Computed values

compound & system & functional & remark & result \\
\hline
In2O3 with an amorphous structure & In atom (bonded to 6 O; 3.59 Å from the defect) at an O vacancy holding one H (charge +1; as H on metal; the missing O was bonded to 4 In; nearest metals In at 1.9 Å, In at 2.2 Å, In at 2.2 Å, In at 2.7 Å and In at 3.4 Å) & r²SCAN & such values missed their lab check, which had only other elements; a learned potential made the glass; the sign means little, as η is near 1 & ¹¹⁵In NQCC (C_Q) 128 MHz; quadrupolar asymmetry 0.92 \\
a-InGaZnO (In:Ga:Zn = 4:1:1) & In atom (bonded to 6 O at 2.11 to 2.32 Å), defect-free, quenched sample 7 & LAK on r2SCAN geometries & such values missed their lab check, which had only other elements; a learned potential made the glass & ¹¹⁵In NQCC (C_Q) 137 MHz \\
amorphous In-Ga-O with In:Ga = 1:1 & In atom (bonded to 6 O at 2.09 to 2.51 Å), defect-free, quenched sample 8 & LAK on r2SCAN geometries & such values missed their lab check, which had only other elements; a learned potential made the glass; the sign means little, as η is near 1 & ¹¹⁵In NQCC (C_Q) 188 MHz \\
amorphous In-Zn oxide (In:Zn = 2:1) & In atom (bonded to 5 O at 2.12 to 2.25 Å), defect-free, quenched sample 4 & r2SCAN with semicore states & such values missed their lab check, which had only other elements; a learned potential made the glass & ¹¹⁵In NQCC (C_Q) 203 MHz \\
amorphous In-Ga-O with In:Ga = 2:1 & In atom (bonded to 5 O and 1 H; to 6 O without the defect; 2.23 Å from the defect) at an O vacancy holding one H (charge -1; as H on metal; the missing O was bonded to 4 In; nearest metals In at 2.0 Å, In at 2.2 Å, In at 2.4 Å, In at 2.6 Å and Ga at 3.4 Å) & r²SCAN & such values missed their lab check, which had only other elements; a learned potential made the glass; it may ionize in a larger cell; metals trap two of the electrons, and in HSE06 such forms are almost never as stable as charge +1; includes a lasting rearrangement of the glass & ¹¹⁵In NQCC (C_Q) -326 MHz; quadrupolar asymmetry 0.47 \\
a-InGaZnO (In:Ga:Zn = 5:1:6) & In atom (bonded to 5 O; 2.61 Å from the defect) at an O vacancy with one H 2.5 Å away (charge -1; as H on metal; the missing O was bonded to 2 In and 2 Zn; the metals nearest to the vacant site are In at 1.6 Å, In at 1.9 Å, In at 2.5 Å, Zn at 2.5 Å and Zn at 2.8 Å) & r²SCAN & such values missed their lab check, which had only other elements; a learned potential made the glass; it may ionize in a larger cell; metals trap two of the electrons, and in HSE06 such forms are almost never as stable as charge +1; includes a lasting rearrangement of the glass & ¹¹⁵In NQCC (C_Q) -162 MHz; quadrupolar asymmetry 0.63 \\
amorphous In-Ga oxide (In:Ga = 1:2) & In atom (bonded to 7 O; 3.20 Å from the defect) at an O vacancy holding two H (charge 0; as two H on metals; the missing O was bonded to 2 Ga; nearest metals Ga at 1.7 Å, Ga at 1.9 Å, Ga at 2.6 Å, In at 3.4 Å and In at 3.5 Å) & r²SCAN & such values missed their lab check, which had only other elements; a learned potential made the glass; includes a lasting rearrangement of the glass & ¹¹⁵In NQCC (C_Q) -75 MHz; quadrupolar asymmetry 0.64 \\
amorphous In-Zn-O with In:Zn = 5:1 & In atom (bonded to 5 O; 3.31 Å from the defect) at an O vacancy holding two H (charge +2; as one H on metal and a hydroxyl; the missing O was bonded to 2 In and 1 Zn; nearest metals Zn at 1.8 Å, In at 2.2 Å, In at 2.5 Å, In at 3.4 Å and In at 3.4 Å) & HSE06 on r2SCAN geometries & such values missed their lab check, which had only other elements; a learned potential made the glass; the sign means little, as η is near 1 & ¹¹⁵In NQCC (C_Q) 191 MHz \\